Computed values

formula, symmetry, theory, calculated band gap [eV]
Be4HfN4, "I4/m, no. 87", HSE06, 0.97
LuBO3, "P63/m, no. 176", PBE0, 5.45
Os2TaAl, "Fm-3m, no. 225", r²SCAN+rVV10, 0.00
ZnSi2Te, "I-42d, no. 122", HSE06+D3, 0.33